Simulation summary

Sb2Se2Te (R3m), +2.25% shear strain between [11-20] and [1-100]
functional: HSE06+D3
mean nearest-neighbour (NN) spacing: 2.874 Å
shortest Sb–neighbor distance in the first coordination shell: 2.771 Å
longest center-to-vertex distance in the Sb coordination polyhedron: 3.009 Å

Fe$_4$Ag$_3$Pt$_2$ (Imm2, orthorhombic), in the unit cell of Fe$_4$Ni$_3$Pt$_2$
functional: PBEsol
mean nearest-neighbour (NN) spacing: 2.434 Å
mean bond length between the Ag site and its 12 nearest neighbours: 2.607 Å

Ag$_2$CoSnS$_4$ (I$\bar{4}$, tetragonal), +1% biaxial (001) strain at constant perpendicular cell length
functional: r²SCAN
mean nearest-neighbour (NN) spacing: 2.381 Å
shortest Co–neighbor distance in the first coordination shell: 2.293 Å
longest center-to-vertex distance in the Co coordination polyhedron: 2.293 Å

famatinite Cu$_3$SbS$_4$, +1% strain along the [001] axis, no transverse cell relaxation
functional: r²SCAN
mean nearest-neighbour (NN) spacing: 2.315 Å
shortest Sb–neighbor distance in the first coordination shell: 2.445 Å
longest center-to-vertex distance in the Sb coordination polyhedron: 2.445 Å

HfZrMoTiO$_8$ (P222, orthorhombic), +1.6% strain along the [010] axis, no transverse cell relaxation
functional: HSE06
mean nearest-neighbour (NN) spacing: 1.956 Å
shortest O–neighbor distance in the first coordination shell: 1.867 Å
longest center-to-vertex distance in the O coordination polyhedron: 2.181 Å

La3Rh2CdGa2 (Amm2), on the lattice of La3Rh2InGa2
functional: PBEsol
mean nearest-neighbour (NN) spacing: 2.797 Å
mean bond length between the Cd site and its 10 nearest neighbours: 3.250 Å

SbVO$_4$ (Cmc2$_1$, orthorhombic), in the unit cell of SbNbO$_4$
functional: r²SCAN
mean nearest-neighbour (NN) spacing: 1.820 Å
mean bond length between the V site and its 6 nearest neighbours: 2.030 Å

thortveitite-type In$_2$Si$_2$O$_7$, -4.5% biaxial (010) strain at constant perpendicular cell length
functional: HSE06
mean nearest-neighbour (NN) spacing: 1.679 Å
shortest Si–neighbor distance in the first coordination shell: 1.581 Å
longest center-to-vertex distance in the Si coordination polyhedron: 1.607 Å

MoRuIrO6 (P3m1), -3.6% biaxial strain in the (0001) plane, other dimensions held
functional: PBEsol
mean nearest-neighbour (NN) spacing: 2.042 Å
shortest Mo–neighbor distance in the first coordination shell: 2.050 Å
longest center-to-vertex distance in the Mo coordination polyhedron: 2.115 Å

As$_2$Ga$_2$S$_3$Te$_3$ (R3m, rhombohedral), in the unit cell of Sb$_2$Ga$_2$S$_3$Te$_3$
functional: r²SCAN+rVV10
mean nearest-neighbour (NN) spacing: 2.695 Å
mean bond length between the As site and its 6 nearest neighbours: 2.781 Å

BiInSb$_2$Te$_6$ (Imm2, orthorhombic), applied [001]–[010] shear of +2.4%
functional: r²SCAN
mean nearest-neighbour (NN) spacing: 3.093 Å
shortest In–neighbor distance in the first coordination shell: 3.162 Å
longest center-to-vertex distance in the In coordination polyhedron: 3.218 Å

TiMo$_3$Se$_5$Te$_3$ (Cm, monoclinic), +2.25% biaxial (100) strain at constant perpendicular cell length
functional: r²SCAN+D3(BJ)
mean nearest-neighbour (NN) spacing: 2.595 Å
shortest Mo–neighbor distance in the first coordination shell: 2.534 Å
longest center-to-vertex distance in the Mo coordination polyhedron: 2.790 Å

HfPtS$_4$ (P$\bar{3}$m1, trigonal), in the unit cell of TiPtS$_4$
functional: r²SCAN+rVV10
mean nearest-neighbour (NN) spacing: 2.439 Å
mean bond length between the Hf site and its 6 nearest neighbours: 2.505 Å

RuWMoO$_8$ (Cm, monoclinic), +1.5% biaxial (100) strain at constant perpendicular cell length
functional: PBEsol
mean nearest-neighbour (NN) spacing: 1.864 Å
shortest W–neighbor distance in the first coordination shell: 1.775 Å
longest center-to-vertex distance in the W coordination polyhedron: 2.073 Å

Mn$_3$FePt$_4$ (P4/mmm, tetragonal), in the unit cell of Mn$_3$FeCo$_4$
functional: PBEsol
mean nearest-neighbour (NN) spacing: 2.429 Å
avg. 1NN shell distance (Pt site): 2.533 Å

CrHf$_2$NbN$_4$ (I$\bar{4}$m2, tetragonal), in the unit cell of CrTi$_2$NbN$_4$
functional: r²SCAN
mean nearest-neighbour (NN) spacing: 2.099 Å
mean bond length between the Hf site and its 6 nearest neighbours: 2.149 Å

Na2CdGeSe3Te (Cm), on the lattice of Ag2CdGeSe3Te
functional: r²SCAN
mean nearest-neighbour (NN) spacing: 2.489 Å
mean bond length between the Na site and its 4 nearest neighbours: 2.738 Å

Ti$_5$TaRu$_6$ (Cmmm, orthorhombic), in the unit cell of Ti$_5$TaCo$_6$
functional: r²SCAN
mean nearest-neighbour (NN) spacing: 2.586 Å
avg. 1NN shell distance (Ru site): 2.681 Å

Pt$_5$Ag$_3$ (Amm2, orthorhombic), +1% biaxial (001) strain at constant perpendicular cell length
functional: r²SCAN
mean nearest-neighbour (NN) spacing: 2.759 Å
shortest Ag–neighbor distance in the first coordination shell: 2.726 Å
longest center-to-vertex distance in the Ag coordination polyhedron: 2.953 Å

TaMo3Se6Te2 (Cm), +2% uniaxial strain along [100], other dimensions held
functional: r²SCAN+D3(BJ)
mean nearest-neighbour (NN) spacing: 2.573 Å
shortest Mo–neighbor distance in the first coordination shell: 2.532 Å
longest center-to-vertex distance in the Mo coordination polyhedron: 2.731 Å

InAl$_2$P$_2$As (P3m1, trigonal), in the unit cell of GaAl$_2$P$_2$As
functional: HSE06
mean nearest-neighbour (NN) spacing: 2.370 Å
mean bond length between the In site and its 4 nearest neighbours: 2.492 Å

LuF$_3$ (P6$_3$/mmc, hexagonal), in the unit cell of NpF$_3$
functional: PBEsol
mean nearest-neighbour (NN) spacing: 2.314 Å
mean bond length between the Lu site and its 11 nearest neighbours: 2.527 Å

Zr3AlN (Cmcm), +3% uniaxial strain along [010], other dimensions held
functional: r²SCAN
mean nearest-neighbour (NN) spacing: 2.412 Å
shortest N–neighbor distance in the first coordination shell: 2.279 Å
longest center-to-vertex distance in the N coordination polyhedron: 2.312 Å

PbHg$_4$S$_3$Se$_2$ (C2/m, monoclinic), in the unit cell of PbCd$_4$S$_3$Se$_2$
functional: r²SCAN
mean nearest-neighbour (NN) spacing: 2.772 Å
mean bond length between the Hg site and its 6 nearest neighbours: 2.809 Å